Simulation summary

We ran r²SCAN on SrCaB$_{10}$C$_{4}$N$_{4}$H$_{6}$ (Cm) and found that its shear modulus is 69 GPa and its elastic modulus is 171 GPa. We ran r²SCAN on yttrium copper gold silicide (Y$_{4}$CuAu$_{3}$Si$_{4}$) (P6$_{3}$/mmc) and found that its shear modulus is 53 GPa and its elastic modulus is 136 GPa. We ran r²SCAN on Cu$_{3}$PS$_{4}$ (I$\bar{4}$2m) and found that its shear modulus is 37 GPa and its elastic modulus is 98 GPa. When potassium titanium oxide (K$_{2}$Ti$_{2}$O$_{5}$) (C2/m) is calculated with r2SCAN+rVV10, the shear modulus is 35 GPa and the elastic modulus is 89 GPa. When Ni$_{16}$Si$_{7}$PoO$_{32}$ (P$\bar{4}$3m) is calculated with r2SCAN+U, the shear modulus is 84 GPa and the elastic modulus is 223 GPa. We ran r2SCAN+rVV10 on NaMo3Se3 (P63/m) and found that its shear modulus is 24 GPa and its elastic modulus is 62 GPa. When Ta$_{2}$Nb$_{4}$SbS$_{7}$ (Pm) is calculated with r²SCAN, the shear modulus is 39 GPa and the elastic modulus is 101 GPa. When hafnium silver carbide (Hf$_{3}$AgC$_{2}$) (P6$_{3}$/mmc) is calculated with r²SCAN, the shear modulus is 64 GPa and the elastic modulus is 168 GPa. When magnesium silicide (Mg$_{3}$Si$_{2}$) (P4/mbm) is calculated with r²SCAN, the shear modulus is 39 GPa and the elastic modulus is 98 GPa. When perovskite BaHfS$_{3}$ is calculated with r²SCAN, the shear modulus is 39 GPa and the elastic modulus is 101 GPa. We ran r²SCAN on Cd$_{2}$GeS$_{4}$ (Fd$\bar{3}$m) and found that its shear modulus is 24 GPa and its elastic modulus is 66 GPa. When niobium phosphide (NbP) (I4$_{1}$md) is calculated with r²SCAN, the shear modulus is 116 GPa and the elastic modulus is 291 GPa. When FeCo5Ga4 (P4/mmm) is calculated with r²SCAN, the shear modulus is 96 GPa and the elastic modulus is 247 GPa. When B2TeF6 (P31) is calculated with r2SCAN+rVV10, the shear modulus is 3 GPa and the elastic modulus is 8 GPa. When sodium bismuth niobium oxide (Na$_{4}$BiNb$_{3}$O$_{12}$) (R$\bar{3}$) is calculated with r²SCAN, the shear modulus is 39 GPa and the elastic modulus is 101 GPa. We ran r²SCAN on NaGaSi2O6 (Pbcn) and found that its shear modulus is 76 GPa and its elastic modulus is 193 GPa.